PBEsol gives Hg$_3$Cd$_5$Se$_6$Te$_2$ (R3m) (-1.5% uniaxial strain along [1-100]) a ΔE vs. the undeformed cell of 0.726 meV/atom and a uniaxial stress σ (positive in tension) of -0.561 GPa.

r2SCAN50 gives As$_2$Sb$_2$Se$_3$Te$_3$ (P2/m) a calculated minimum direct energy gap of 1.835 eV.

r²SCAN gives Al$_6$RhRu$_5$ (Cmmm) a volume of 13.2 Å3/atom.

r²SCAN predicts that NiFe$_3$Co$_4$ (P$\bar{4}$m2) has a N(E) within ~0.2 eV of E$_F$ of 0.596 states/eV per atom, a near-E$_F$ spin polarization of -50.60 %, a largest on-site spin moment of 2.998 μ_B and an orbital moment of the most magnetic element of 0.052 μ_B.

PBEsol gives NbAu2Zn (Fm-3m) (remark: without LO-TO splitting) a highest-frequency Γ mode without LO–TO splitting of 141 1/cm.

PBEsol predicts that Be$_3$Hg$_2$S$_4$Se (I$\bar{4}$m2) has an ε(0) of 14.3.

PBEsol predicts that a sheet of MoRe$_2$S$_6$ has a formation energy of -0.53 eV/atom.

r2SCAN-L predicts that MnNiSeS (Pmm2) (+2% uniaxial strain along [010], other dimensions held) has a calculated VBM–CBM gap of 0.00 eV.